First-principles data

| Compound | System | Functional | Remark | Core-level C 1s binding-energy shift (relative to C bonded to 3 H and C in gaseous Al(iBu)3, a mean over 6 such atoms) [eV] |
|---|---|---|---|---|
| SiO$_{2}$(101) (α-cristobalite, single SiOH: 4.9 nm⁻²) | C atom (bonded to 3 H and C; one of 6 alike) of intact adsorbed Al(iBu)3, coverage 0.61 per nm² | PBEsol ΔSCF on r2SCAN+rVV10 geometries | not checked against measurements | -0.71 |